## Cu2BeSiTe4 (space group Pc), interstitial H
the study of a defect (r2SCAN, against HSE06's band edges) results
defect's formation energy in mid-gap, under the growth that favours it: 1.50 eV